PtSe2 (R-3m), sheet, 1 layer
functional: hybrid DFT (HSE06)
remark: doubtful: it includes the strain energy of another functional's geometry
enthalpy of formation: -0.50 eV per atom

Ni3Cu2Ga (Cmmm)
functional: BEEF-vdW
remark: doubtful: it includes the strain energy of another functional's geometry
enthalpy of formation: -0.14 eV per atom

NbPd3Au5 (Imm2)
functional: PET-OMAD-S (machine-learned potential)
enthalpy of formation: -0.19 eV per atom

Pd6NiSn (#123)
functional: SevenNet-0 (machine-learned potential)
enthalpy of formation: -0.20 eV per atom

Cd2HgSe2Te (#8)
functional: DFT (r2SCAN)
enthalpy of formation: -0.53 eV per atom

Cs2K2CdAsP (R3m)
functional: DFT (r2SCAN)
enthalpy of formation: -0.50 eV per atom

pyrite-type lead dioxide
functional: SevenNet-0 (machine-learned potential)
enthalpy of formation: -0.81 eV per atom
expt.: PbO2 (rutile, P42/mnm): formation enthalpy = -277 kJ/mol (298 K)

La3Ga3Ge (#44)
functional: DFT (r2SCAN)
enthalpy of formation: -0.80 eV per atom